DFT results

* CaZn2Al2 (space group P4/nmm, no. 129), tin dopant on a zinc site (5-fold site), 25% Sn: r2SCAN meta-GGA lattice constant a 4.239 Å, lattice constant c 11.38 Å, mean distance from the doped site to its 5 nearest neighbours 2.794 Å, change in volume per atom 6.527 %